- amorphous indium gallium zinc oxide with an atomic ratio of In:Ga:Zn = 2:1:2, O atom (neighbours Ga at 1.85 Å (which has 4 O), Zn at 1.92 Å (4 O), Zn at 2.15 Å (4 O), Zn at 2.19 Å (4 O); 3.6 Å from the defect) at an O vacancy holding one H (charge -1; as H on metal; the missing O was bonded to 1 In, 1 Ga and 1 Zn; nearest metals Ga at 1.8 Å, Zn at 2.0 Å, In at 2.5 Å, Zn at 3.0 Å and Zn at 3.3 Å): LAK ΔSCF on r2SCAN geometries (remark: not checked against measurements; a learned potential made the glass; it may ionize in a larger cell; metals trap two of the electrons, and in HSE06 such forms are almost never as stable as charge +1; includes a lasting rearrangement of the glass; without the cell's charged background, about 0.2 eV higher per unit of positive charge) core-level O 1s binding-energy shift (relative to its element's mean in the defect-free film) 0.61 eV
- α-quartz silicon dioxide, substitutional germanium on the silicon site complexed with substitutional germanium on the silicon site, charge 0, atom: O with 2 Ge at 1.74 Å, 1.7 Å from the defect: HSE06 ΔSCF on r2SCAN geometries (remark: such values missed their lab check) core-level O 1s binding-energy shift (relative to the perfect crystal) -0.25 eV
- HfO2 on SiO2/Si(001), O atom (bonded to 2 Si at 1.60 to 1.70 Å with an angle of 152°; 2.3 Å from the defect's centre; 1.0 Å into the amorphous SiO2 from the Si/SiO2 interface at the channel's upper face) at interstitial H (charge -1; 0.9 Å into the amorphous SiO2 from the Si/SiO2 interface at the channel's upper face) in a stack: r2SCAN ΔSCF on HSE06 geometries (remark: atoms' shifts narrowly missed their lab check; one small model of the interface) core-level O 1s binding-energy shift (relative to the same atom without the defect) -1.04 eV
- a-InGaZnO4 at a low density of 4.75 g/cm³, O atom (neighbours Ga at 1.82 Å (which has 4 O), In at 2.10 Å (5 O), In at 2.13 Å (6 O)), quenched, defect-free, sample ID 2: HSE06 ΔSCF on r2SCAN geometries (remark: not checked against measurements; a learned potential made the glass) core-level O 1s binding-energy shift (relative to its element's mean in the defect-free film) -0.15 eV
- amorphous indium gallium zinc oxide with an atomic ratio of In:Ga:Zn = 4:2:3, hydroxyl's O at interstitial H (charge -1; with two electrons trapped on metals): r2SCAN ΔSCF (remark: a learned potential made the glass; without the cell's charged background, about 0.2 eV higher per unit of positive charge; most sites may ionize in a larger cell; some sites include a lasting rearrangement of the glass; most sites are probably less stable than at charge +1) core-level O 1s binding-energy shift (relative to its element's mean in the defect-free film, mean over the 3 sites where it's bonded to 3 In) 1.03 eV, core-level O 1s binding-energy shift (relative to its element's mean in the defect-free film, mean over the 4 sites where it's bonded to 1 In and 2 Zn) 1.23 eV
- amorphous oxide of Ga and Zn in the atomic ratio 1:1, O atom (neighbours Ga at 1.84 Å (which has 4 O), Zn at 1.92 Å (4 O), Zn at 2.10 Å (4 O), Zn at 2.21 Å (4 O); 2.52 Å from the defect) at interstitial H (charge -1; as H on metal; nearest metals Zn at 1.7 Å, Zn at 1.8 Å, Ga at 2.5 Å, Zn at 3.1 Å and Ga at 3.3 Å): r2SCAN ΔSCF (remark: not checked against measurements; a learned potential made the glass; usually not the lowest form at this charge; without the cell's charged background, about 0.2 eV higher per unit of positive charge) core-level O 1s binding-energy shift (relative to its element's mean in the defect-free film) -0.52 eV
- amorphous oxide of In and Zn in the atomic ratio 1:3, O atom (neighbours Zn at 1.97 Å (which has 4 O), Zn at 2.00 Å (4 O), In at 2.08 Å (5 O), In at 2.37 Å (5 O); 2.54 Å from the defect) at an O vacancy holding two H (charge 0; as two H on metals; the missing O was bonded to 3 In and 1 Zn; nearest metals In at 2.1 Å, Zn at 2.1 Å, In at 2.2 Å, In at 2.6 Å and Zn at 2.9 Å): LAK ΔSCF on r2SCAN geometries (remark: not checked against measurements; a learned potential made the glass) core-level O 1s binding-energy shift (relative to its element's mean in the defect-free film) 0.03 eV
- β-Si3N4 (0001) with surface densities of 6.0 nm⁻² for NH2 and 6.0 nm⁻² for NH, O atom (in C9H21O3Ti; bonded to C and Ti; one of 3 alike) of the adsorbed product of the step N-H* + Ti(OiPr)4 → N-Ti(OiPr)3* + iPrOH, surface coverage 0.67 nm⁻²: PBEsol ΔSCF on r2SCAN+rVV10 geometries (remark: not checked against measurements; the product may have lower forms) core-level O 1s binding-energy shift (relative to O bonded to C and Ti in gaseous Ti(OiPr)4) -1.13 eV
- amorphous indium gallium zinc oxide with an atomic ratio of In:Ga:Zn = 1:1:2, O atom (of a hydroxyl; neighbours Zn at 1.97 Å (which has 6 O), Ga at 2.17 Å (5 O), In at 2.22 Å (5 O); H at 1.000 Å; 1.0 Å from the defect) at interstitial H (charge -1; as a hydroxyl; nearest metals Zn at 2.5 Å, Zn at 2.5 Å, Zn at 2.6 Å, Ga at 2.7 Å and In at 2.8 Å): LAK ΔSCF on r2SCAN geometries (remark: a learned potential made the glass; metals trap two of the electrons, and in HSE06 such forms are almost never as stable as charge +1; includes a lasting rearrangement of the glass; without the cell's charged background, about 0.2 eV higher per unit of positive charge) core-level O 1s binding-energy shift (relative to its element's mean in the defect-free film) 0.45 eV
- amorphous In-Ga-Zn oxide (In:Ga:Zn = 2:1:3), O atom (of those within 4 Å) whose 1s level changes most at an O vacancy holding one H (charge -1; with two electrons trapped on metals): HSE06 ΔSCF on r2SCAN geometries (remark: not checked against measurements; a learned potential made the glass; without the cell's charged background, about 0.2 eV higher per unit of positive charge; some sites may ionize in a larger cell; some sites include a lasting rearrangement of the glass; most sites are probably less stable than at charge +1) core-level O 1s binding-energy shift (relative to its element's mean in the defect-free film, mean over 6 sites) -0.27 eV, core-level O 1s binding-energy shift (relative to its element's mean in the defect-free film, lowest of 6 sites) -0.90 eV, core-level O 1s binding-energy shift (relative to its element's mean in the defect-free film, highest of 6 sites) 0.28 eV
- amorphous indium gallium zinc oxide with an atomic ratio of In:Ga:Zn = 2:2:1, O atom (neighbours Ga at 1.91 Å (which has 4 O), Zn at 2.02 Å (4 O), Zn at 2.05 Å (4 O), In at 2.15 Å (5 O)), quenched, defect-free, sample ID 8: LAK ΔSCF on r2SCAN geometries (remark: not checked against measurements; a learned potential made the glass) core-level O 1s binding-energy shift (relative to its element's mean in the defect-free film) 0.79 eV
- orthorhombic Hf0.5Zr0.5O2(100) film on an amorphous SiO2 substrate, O atom (bonded to 1 H at 0.97 Å, 2 Hf at 2.21 to 2.26 Å and 1 Zr at 2.39 Å; bonded to the added H; 3.2 Å into the orthorhombic Hf0.5Zr0.5O2 from the interface) at interstitial H (charge +1; 4.0 Å into the orthorhombic Hf0.5Zr0.5O2 from the interface) in a stack: HSE06 ΔSCF (remark: atoms' shifts narrowly missed their lab check; one small model of the interface; the alloy is an ordered stand-in) core-level O 1s binding-energy shift (relative to the mean line inside the orthorhombic Hf0.5Zr0.5O2 without the defect) 2.22 eV
- amorphous indium gallium zinc oxide with an atomic ratio of In:Ga:Zn = 10:1:1, O atom (neighbours In at 2.06 Å (which has 5 O), In at 2.09 Å (6 O), In at 2.10 Å (5 O)), quenched, defect-free, sample ID 1: HSE06 ΔSCF on r2SCAN geometries (remark: not checked against measurements; a learned potential made the glass) core-level O 1s binding-energy shift (relative to its element's mean in the defect-free film) 0.01 eV
- SiO2 (nitrided) on SiC (4H polytype, polar planes), O atom (bonded to 2 Si at 1.58 to 1.71 Å with an angle of 131°; 2.6 Å from the defect's centre; 0.9 Å into the amorphous SiO2 from the interface at the Si face (0001) of 4H-SiC) at an O vacancy (charge +2; 0.9 Å into the amorphous SiO2 from the interface at the Si face (0001) of 4H-SiC) in a stack: r2SCAN ΔSCF on HSE06 geometries (remark: atoms' shifts narrowly missed their lab check; one small model of the interface) core-level O 1s binding-energy shift (relative to the same atom without the defect) 2.11 eV
- baddeleyite-type hafnium dioxide, substitutional lanthanum on the hafnium site complexed with a vacant oxygen site, charge +1, on the O site with 3 Hf at 2.04 to 2.14 Å, atom: O with 2 Hf at 1.99 to 2.09 Å and 1 La at 2.21 Å, 2.2 Å from the defect: r2SCAN ΔSCF (remark: such values missed their lab check) core-level O 1s binding-energy shift (relative to the same site in the perfect crystal) -0.19 eV, core-level O 1s binding-energy shift (relative to the mean over O's sites in the perfect crystal) -0.43 eV, initial-state part of the O 1s shift (relative to the same site in the perfect crystal) -0.18 eV, final-state (screening) part of the O 1s shift (relative to the same site in the perfect crystal) -0.01 eV
- amorphous indium gallium zinc oxide with an atomic ratio of In:Ga:Zn = 3:1:1, O atom (neighbours Ga at 1.83 Å (which has 4 O), Ga at 1.89 Å (5 O), Zn at 1.97 Å (5 O)), quenched, defect-free, sample ID 4: r2SCAN ΔSCF (remark: not checked against measurements; a learned potential made the glass) core-level O 1s binding-energy shift (relative to its element's mean in the defect-free film) 0.32 eV
- bare Si(100), with buckled dimers (p(2×2)), O atom (bonded to H and C) of intact adsorbed HCOOH, coverage 0.85 per nm²: r2SCAN ΔSCF on r2SCAN+rVV10 geometries (remark: not checked against measurements; at best metastable, as a reacted form is lower) core-level O 1s binding-energy shift (relative to O bonded to H and C in gaseous HCOOH) -3.62 eV, initial-state part of the O 1s shift (relative to O bonded to H and C in gaseous HCOOH) -1.06 eV, final-state (screening) part of the O 1s shift (relative to O bonded to H and C in gaseous HCOOH) -2.56 eV
- monoclinic ZrO2 [P21/c], interstitial H next to interstitial O, charge +1, on the O site with 3 Zr at 2.05 to 2.16 Å, atom: O with 1 H at 0.98 Å, 3 Zr at 2.20 to 2.31 Å and 2 O at 2.54 to 2.57 Å, 1.0 Å from the defect: PBEsol ΔSCF on r2SCAN geometries (remark: such values missed their lab check) core-level O 1s binding-energy shift (relative to the same site in the perfect crystal) 2.08 eV, core-level O 1s binding-energy shift (relative to the mean over O's sites in the perfect crystal) 1.85 eV
- bare W(110), O atom (in OH; bonded to H, and to 2 W of the surface) of reacted MeSO3H (split into CH3O2S (on W) and OH (on W)), coverage 0.88 per nm²: RPBE ΔSCF on r2SCAN+rVV10 geometries (remark: not checked against measurements; other products may be lower) core-level O 1s binding-energy shift (relative to O bonded to H and S in gaseous MeSO3H, after adding the adsorbate-free surface's work function) -3.90 eV
- amorphous In2O3, O atom (of a hydroxyl; neighbours In at 2.31 Å (which has 6 O), In at 2.32 Å (6 O), In at 2.49 Å (6 O); H at 0.970 Å; 0.97 Å from the defect) at interstitial H (charge -1; as a hydroxyl; nearest metals In at 2.6 Å, In at 2.7 Å, In at 2.7 Å, In at 2.8 Å and In at 2.9 Å): LAK ΔSCF on r2SCAN geometries (remark: a learned potential made the glass; it may ionize in a larger cell; metals trap two of the electrons, and in HSE06 such forms are almost never as stable as charge +1; without the cell's charged background, about 0.2 eV higher per unit of positive charge) core-level O 1s binding-energy shift (relative to its element's mean in the defect-free film) 1.51 eV
- Hf0.5Zr0.5O2/SiO2 on Si(001), O atom (bonded to 2 Si at 1.59 to 1.67 Å with an angle of 139°; 3.5 Å from the defect's centre; 0.8 Å into the amorphous SiO2 from the Si/SiO2 interface at the channel's lower face) at a Si dangling bond (backed by three Si) (charge -1; 0.4 Å into the Si from the Si/SiO2 interface at the channel's lower face) in a stack: r2SCAN ΔSCF on HSE06 geometries (remark: atoms' shifts narrowly missed their lab check; one small model of the interface) core-level O 1s binding-energy shift (relative to the same atom without the defect) -0.46 eV
- amorphous indium gallium zinc oxide with an atomic ratio of In:Ga:Zn = 5:1:3, O atom (neighbours Zn at 2.05 Å (which has 4 O), In at 2.15 Å (6 O), In at 2.21 Å (5 O), In at 2.27 Å (6 O); 2.4 Å from the defect) at an O vacancy (charge +2; the missing O was bonded to 4 In; nearest metals In at 2.2 Å, In at 2.4 Å, In at 2.4 Å, In at 2.4 Å and Zn at 3.6 Å): LAK ΔSCF on r2SCAN geometries (remark: not checked against measurements; a learned potential made the glass; without the cell's charged background, about 0.2 eV higher per unit of positive charge) core-level O 1s binding-energy shift (relative to its element's mean in the defect-free film) 0.32 eV
- 2H-tungsten diselenide, substitutional oxygen on the selenium site complexed with substitutional oxygen on the selenium site, 2H polytype, at the measured lattice, charge 0, atom: O with 3 W at 2.07 Å and 1 O at 2.35 Å, part of the defect: PBEsol ΔSCF on r2SCAN geometries (remark: such values missed their lab check) core-level O 1s binding-energy shift (relative to O on Se's site at charge 0) -0.04 eV
- amorphous oxide of In and Ga in the atomic ratio 1:2, O atom (neighbours Ga at 1.97 Å (which has 5 O), In at 2.15 Å (5 O), Ga at 2.15 Å (6 O), In at 2.28 Å (6 O)), quenched, defect-free, sample ID 1: LAK ΔSCF on r2SCAN geometries (remark: not checked against measurements; a learned potential made the glass) core-level O 1s binding-energy shift (relative to its element's mean in the defect-free film) -0.06 eV
- pristine RuAl(110), O atom (bonded to H and C, and to Ru of the surface) of intact adsorbed CF3COOH, surface coverage 1.00 nm⁻²: r2SCAN ΔSCF on r2SCAN+rVV10 geometries (remark: not checked against measurements) core-level O 1s binding-energy shift (relative to O bonded to H and C in gaseous CF3COOH, after adding the adsorbate-free surface's work function) -3.22 eV, initial-state part of the O 1s shift (relative to O bonded to H and C in gaseous CF3COOH, after adding the adsorbate-free surface's work function) -0.03 eV, final-state (screening) part of the O 1s shift (relative to O bonded to H and C in gaseous CF3COOH, after adding the adsorbate-free surface's work function) -3.19 eV
- Si0.5Ge0.5(100)(2×1) surface with one hydrogen atom bonded to each end of every dimer, O atom (in O2; bonded to O, and to Si of the surface) of reacted O3 (split into O (on Si) and O2 (on Ge and Si)), surface coverage 0.82 nm⁻²: r2SCAN ΔSCF on r2SCAN+rVV10 geometries (remark: not checked against measurements; one random arrangement of the alloy; other products may be lower; less sure, as electrons probably drifted into a level that the hole pulls down) core-level O 1s binding-energy shift (relative to O bonded to 2 O in gaseous O3) -10.30 eV, final-state (screening) part of the O 1s shift (relative to O bonded to 2 O in gaseous O3) -3.54 eV
- amorphous Al2O3 surface with OH at an areal density of 7.2 nm⁻², O atom (in CO2; bonded to C, and to Al of the surface) of reacted CO2 (turned into CHO3 (with OH from the slab, on Al)), surface coverage 0.90 nm⁻²: PBEsol ΔSCF on r2SCAN+rVV10 geometries (remark: not checked against measurements; one small patch, and a learned potential made the glass; the surface is metastable, as it has a lower form; other products may be lower) core-level O 1s binding-energy shift (relative to O bonded to C in gaseous CO2) -3.69 eV
- pristine AlN(10-10), O atom (in OH; bonded to H, and to Al of the surface) of reacted H2O (split into OH (on Al) and H (on N)), surface coverage 1.08 nm⁻²: PBEsol ΔSCF on r2SCAN+rVV10 geometries (remark: not checked against measurements; other products may be lower) core-level O 1s binding-energy shift (relative to O bonded to 2 H in gaseous H2O) -4.21 eV
- a-SiO2/a-InGaZnO4 stack, O atom (bonded to 1 H at 1.00 Å, 1 Si at 1.68 Å and 1 Ga at 2.15 Å; bonded to the added H; 0.6 Å into the amorphous InGaZnO4 from the interface) at interstitial H (charge +1; at the interface) in a stack: HSE06 ΔSCF (remark: atoms' shifts narrowly missed their lab check; one small model of the interface; includes a wider rearrangement of the stack) core-level O 1s binding-energy shift (relative to the mean line inside the amorphous InGaZnO4 without the defect) 2.00 eV
- amorphous In-Ga-Zn oxide (In:Ga:Zn = 3:1:2), O atom (neighbours Zn at 1.99 Å (which has 5 O), In at 2.06 Å (5 O), In at 2.19 Å (6 O); 2.74 Å from the defect) at interstitial H (charge -1; as H on metal; nearest metals Ga at 1.6 Å, In at 2.2 Å, Zn at 3.2 Å, Zn at 3.3 Å and Zn at 3.3 Å): r2SCAN ΔSCF (remark: not checked against measurements; a learned potential made the glass; usually not the lowest form at this charge; without the cell's charged background, about 0.2 eV higher per unit of positive charge) core-level O 1s binding-energy shift (relative to its element's mean in the defect-free film) -0.78 eV
- 4H-silicon carbide, carbon antisite on the silicon site complexed with substitutional oxygen on the carbon site, 4H polytype, charge +2, on the Si site with 4 C at 1.88 to 1.89 Å and the C site with 4 Si at 1.88 to 1.90 Å, atom: O with 3 Si at 1.84 Å, part of the defect: r2SCAN ΔSCF (remark: such values missed their lab check) core-level O 1s binding-energy shift (relative to O on C's site at charge +2) -0.42 eV, initial-state part of the O 1s shift (relative to O on C's site at charge +2) -0.96 eV, final-state (screening) part of the O 1s shift (relative to O on C's site at charge +2) 0.54 eV
- bare Mo(110) surface, O atom (in CH3O; bonded to C, and to 3 Mo of the surface) of reacted MeOH (split into CH3O (on Mo) and H (on Mo)), surface coverage 0.89 nm⁻²: r2SCAN ΔSCF on r2SCAN+rVV10 geometries (remark: not checked against measurements; other products may be lower) core-level O 1s binding-energy shift (relative to O bonded to H and C in gaseous MeOH, after adding the adsorbate-free surface's work function) -2.27 eV, initial-state part of the O 1s shift (relative to O bonded to H and C in gaseous MeOH, after adding the adsorbate-free surface's work function) 2.26 eV, final-state (screening) part of the O 1s shift (relative to O bonded to H and C in gaseous MeOH, after adding the adsorbate-free surface's work function) -4.53 eV